DFT results

Task: estimate the PBEsol on r²SCAN geometries result for Ga solute in tetragonal tungsten disilicide in I4/mmm (rich limits from the elemental reference phases or the onset of spontaneous vacancy formation, neglecting secondary compound phases) (remark: not checked against measurements; may not be converged with the cell's size; a lower, disordered structure isn't counted; this route is in doubt).
Answer: equilibrium activation energy for diffusion by the interstitial mechanism, relative to its most stable site (W-rich limit) 6.94 eV and equilibrium activation energy for diffusion by the interstitial mechanism, relative to its most stable site (Si-rich limit) 6.27 eV

Task: estimate the optB86b-vdW on r²SCAN geometries result for Ag solute in hexagonal palladium silicide in P-62m (rich limits from the elemental reference phases or the onset of spontaneous vacancy formation, neglecting secondary compound phases) (remark: not checked against measurements; this route is in doubt).
Answer: equilibrium activation energy for diffusion by the interstitial mechanism, relative to its most stable site (Pd-rich limit) 4.42 eV and equilibrium activation energy for diffusion by the interstitial mechanism, relative to its most stable site (Si-rich limit) 4.41 eV

Task: estimate the RPBE on r²SCAN geometries result for dissolved Os in NiSi in Pnma (rich limits set by the pure elements or spontaneous vacancies, ignoring other compounds) (remark: not checked against measurements).
Answer: equilibrium activation energy for diffusion by the interstitial mechanism, relative to its most stable site (Ni-rich limit) 3.63 eV and equilibrium activation energy for diffusion by the interstitial mechanism, relative to its most stable site (Si-rich limit) 4.56 eV

Q: What does optB86b-vdW on r²SCAN geometries give for dissolved Pt in HfB2 in P6/mmm (rich limits set by the pure elements or spontaneous vacancies, ignoring other compounds) (remark: not checked against measurements; may not be converged with the cell's size; this route is in doubt)?
A: The equilibrium activation energy for diffusion by the interstitial mechanism, relative to its most stable site (Hf-rich limit) is 10.11 eV and the equilibrium activation energy for diffusion by the interstitial mechanism, relative to its most stable site (B-rich limit) is 10.05 eV.

Q: What does RPBE on r²SCAN geometries give for Sn solute in cubic titanium monocarbide in Fm-3m (rich limits from the elemental reference phases or the onset of spontaneous vacancy formation, neglecting secondary compound phases) (remark: not checked against measurements)?
A: The equilibrium activation energy for diffusion by the interstitial mechanism, relative to its most stable site (Ti-rich limit) is 8.58 eV and the equilibrium activation energy for diffusion by the interstitial mechanism, relative to its most stable site (C-rich limit) is 9.09 eV.

Q: What does optB86b-vdW on r²SCAN geometries give for Cr solute in hexagonal hafnium in P63/mmc (remark: the same calculation in r2SCAN missed its lab check)?
A: The equilibrium interstitial diffusion activation energy Q, measured from its lowest-energy site is 1.48 eV.

Q: What does PBEsol on r²SCAN geometries give for Ir solute in hexagonal tantalum mononitride in P-6m2 (rich limits from the elemental reference phases or the onset of spontaneous vacancy formation, neglecting secondary compound phases) (remark: not checked against measurements)?
A: The equilibrium activation energy for diffusion by the interstitial mechanism, relative to its most stable site (Ta-rich limit) is 9.66 eV and the equilibrium activation energy for diffusion by the interstitial mechanism, relative to its most stable site (N-rich limit) is 12.32 eV.

Task: estimate the PBEsol on r²SCAN geometries result for dissolved Pd in HfC in Fm-3m (rich limits set by the pure elements or spontaneous vacancies, ignoring other compounds) (remark: not checked against measurements).
Answer: equilibrium activation energy for diffusion by the interstitial mechanism, relative to its most stable site (Hf-rich limit) 6.33 eV and equilibrium activation energy for diffusion by the interstitial mechanism, relative to its most stable site (C-rich limit) 5.74 eV

Q: What does PBEsol on r²SCAN geometries give for Mo solute in tetragonal N3Nb4 in I4/mmm (rich limits from the elemental reference phases or the onset of spontaneous vacancy formation, neglecting secondary compound phases) (remark: not checked against measurements; this route is in doubt)?
A: The equilibrium activation energy for diffusion by the interstitial mechanism, relative to its most stable site (Nb-rich limit) is 9.00 eV and the equilibrium activation energy for diffusion by the interstitial mechanism, relative to its most stable site (N-rich limit) is 11.03 eV.

Task: estimate the RPBE on r²SCAN geometries result for dissolved Au in Nb2N in P-31m (rich limits set by the pure elements or spontaneous vacancies, ignoring other compounds) (remark: not checked against measurements; a lower, disordered structure isn't counted; this route is in doubt).
Answer: equilibrium activation energy for diffusion by the interstitial mechanism, relative to its most stable site (Nb-rich limit) 4.44 eV and equilibrium activation energy for diffusion by the interstitial mechanism, relative to its most stable site (N-rich limit) 5.66 eV

Q: What does r²SCAN give for Ge solute in cubic hafnium mononitride in Fm-3m (rich limits from the elemental reference phases or the onset of spontaneous vacancy formation, neglecting secondary compound phases) (remark: not checked against measurements)?
A: The equilibrium activation energy for diffusion by the interstitial mechanism, relative to its most stable site (Hf-rich limit) is 8.95 eV and the equilibrium activation energy for diffusion by the interstitial mechanism, relative to its most stable site (N-rich limit) is 8.07 eV.

Task: estimate the optB86b-vdW on r²SCAN geometries result for dissolved Os in NbC in Fm-3m (rich limits set by the pure elements or spontaneous vacancies, ignoring other compounds) (remark: not checked against measurements; this route is in doubt).
Answer: equilibrium activation energy for diffusion by the interstitial mechanism, relative to its most stable site (Nb-rich limit) 7.52 eV and equilibrium activation energy for diffusion by the interstitial mechanism, relative to its most stable site (C-rich limit) 7.65 eV